First-principles data

Crystal, Functional, Remark, Thermochemical threshold energy at 0 K [eV]
dissociative attachment process e + SiH(OH) → H + Si(OH)⁻ in the gas phase, ωB97M-V//ωB97X-D3(BJ), not checked against measurements, 2.86